Computed values

Formula & Symmetry & Case & Theory & Effective mass of electrons [m_0] \\
\hline
ordered Sn$_{1.5}$SiGe$_{0.5}$N$_4$ & No. 8 & 10 GPa & LDA & 0.36 \\